Simulation summary

According to r2SCAN meta-GGA, Mn<sub>4</sub>FeGe (Cmmm) has a mass per unit volume of 7.22 g/cm³, an energy relative to competing phases of 26 meV per atom, a cohesion energy of 3.66 eV per atom and a N(E<sub>F</sub>) of 0.57 per eV per atom.

According to r2SCAN+rVV10, scheelite-type lead tungsten oxide (I4<sub>1</sub>/a) has a B<sub>0</sub> of 81 GPa. Experimentally, PbWO4 (I41/a) has a bulk modulus of 64 GPa (scheelite type, high-pressure unit-cell compression).

At the r2SCAN+rVV10 level, K<sub>2</sub>PbCr<sub>2</sub>O<sub>8</sub> (R-3m) shows a mass per unit volume of 4.51 g/cm³, an energy relative to competing phases of -19 meV per atom and a cohesion energy of 4.72 eV per atom.

According to r2SCAN+rVV10, In<sub>4</sub>SnSe<sub>8</sub> (R3m) has a mass per unit volume of 5.75 g/cm³, an energy relative to competing phases of 12 meV per atom and a cohesion energy of 3.35 eV per atom.

At the r2SCAN+rVV10 level, Ti<sub>3</sub>N (R-3c) shows a modulus of rigidity (G) of 89 GPa and an E-modulus of 228 GPa.

According to r2SCAN meta-GGA, a (11-1)-oriented Ba<sub>5</sub>YO<sub>6</sub> surface (C2/m) has a γ<sub>surf</sub> of 0.5 J/m2.

At the r2SCAN+U level, the (100) surface of Bi2Fe4O9 (Pbam) (remark: with the H2O split) shows an adsorption energy for H<sub>2</sub>O bound to a cationic metal or metalloid centre of -1.17 eV.

According to HSE06 hybrid DFT, stannite Cu<sub>2</sub>CdSiTe<sub>4</sub> has a valence band complexity factor N<sub>v</sub>*K* from HSE06 of 1.8, a hole mass m<sub>h</sub> along the lowest-mass direction with the HSE06 hybrid functional of 0.38 m₀, a largest eigenvalue of the HSE06 hole effective mass tensor of 0.42 m₀, a smallest HSE06 direct gap between the top two valence bands near the band edge of 0.01 eV, an assured N<sub>v</sub>*K* for holes (HSE06) of 1.8 and an assured HSE06 hole DOS effective mass of 0.60 m₀.

At the r2SCAN meta-GGA level, MnP-type PdGe (Pnma) shows a B<sub>0</sub> of 137 GPa.

According to r2SCAN meta-GGA, a (103)-oriented ThMn<sub>2</sub>Si<sub>2</sub> surface (I4/mmm) has an electron work function of 3.7 eV.

According to PBEsol, at the ground state's structure, YScO<sub>3</sub> (yttrium orthoscandate) (Ibca) has an estimated E<sub>C</sub> − E_5d(Ce³⁺) of 0.25 eV.

According to HSE06 hybrid DFT, ScGaO<sub>3</sub> (C2/m) has a mean atomic volume of 12 A^3/atom.